Calculated properties

compound & space group & functional & volume [Å³/atom] \\
\hline
Mn9O10 & Cm, no. 8 & r2SCAN+U & 12.6 \\
B2KPt2 & Fddd, no. 70 & PBE & 16.2 \\
Lu4Ni3O9 & C2/m, no. 12 & r2SCAN & 11.4 \\
CuF6K2Ni & I4/mmm, no. 139 & r2SCAN+U & 13.1 \\
monoclinic Cu2S3Si & Cc, no. 9 & r2SCAN & 17.4 \\
Cr3O17Os3Sr5 & Cm, no. 8 & r2SCAN & 12.5 \\
Cs2Li4SeTe2 & I4/mmm, no. 139 & r2SCAN & 29.3 \\
Cl4IRb & I4/mcm, no. 140 & PBE & 37.2 \\
Cr2FO3 & Pmn2_1, no. 31 & r2SCAN+U & 10.0 \\
La2ICl2 & C2/m & r2SCAN+rVV10 & 33.2 \\
CaCoO6Tc2 & R3, no. 146 & r2SCAN+U & 11.7 \\
N5Na3Sn2Zr2 & R3m, no. 160 & r2SCAN & 15.1 \\